Calculations on hexagonal V2N with GGA-PBEsol yield a cell volume per atom of 10.2 Å3/atom.
Calculations on the ruthenium iridium oxide Ru3IrO8 (C2/m, #12) (under biaxial strain of +1.5% in the (001) plane) with r²SCAN (remark: doubtful) yield a total energy per atom referenced to zero strain of 4.610 meV atom⁻¹.
With PET-OMat-S (machine-learned potential), we obtain for the manganese platinum silver germanide MnPtAgGe (F-43m, #216) (remark: without LO-TO splitting) a maximum zone-center phonon frequency (no LO-TO splitting) of 176 cm^-1.
Calculations on ScCo3C (Pm-3m) with GGA-PBE yield a ρ of 7.035 g/cc, a mean distance to the closest neighbouring atom of 2.061 Å, a cell parameter a of 3.807 Å and an average nearest-neighbor distance at the 12-coordinate Sc site of 2.692 Å.
Calculations on Ag5CuSn2 (Pmm2) with PET-OMat-S (machine-learned potential) yield a formation energy per atom of 0.01 eV/atom.
Calculations on AlB2-type NbB2 (P6/mmm) (-1% uniaxial strain along [0001]) with SevenNet-l3i5 (machine-learned potential) (remark: without LO-TO splitting) yield a maximum zone-center phonon frequency (no LO-TO splitting) of 788 cm^-1.
With GGA-PBEsol, we obtain for the strontium lead zirconium oxide SrPbZr2O6 (Pmm2, #25) (remark: doubtful) a mh* (harmonic average over directions) of 1.869 mₑ.
With r2SCAN+rVV10, we obtain for intermetallic Pd3Hg (Pm-3m, #221) a theoretical E_gap of 0.00 eV.
Calculations on GePb3 (P-4m2, #115) (at p = 1 GPa) with GGA-PBE (remark: doubtful) yield an average electron speed at the Fermi level of 5.686 10⁵ m/s.
With GFN1-xTB (tight binding), we obtain for the niobium tungsten molybdenum sulfide NbW2MoS8 (P3m1, #156) (under biaxial strain of +1% in the (0001) plane) a theoretical E_gap of 0.00 eV.
With MACE-MPA-0 (machine-learned potential), we obtain for InScO3 (P63/mmc) (-0.5% biaxial strain in the (0001) plane) a total energy per atom referenced to zero strain of 0.652 meV atom⁻¹ and a direction-averaged in-plane stress σip (positive for tension) of -1.601 GPa.
Calculations on Ni2Ag3Cu2Ga (Pmmm) (-3% biaxial strain in the (001) plane, other dimensions held) with PET-OMat-S (machine-learned potential) yield a total energy per atom referenced to zero strain of 22.68 meV atom⁻¹ and a direction-averaged in-plane stress σip (positive for tension) of -9.319 GPa.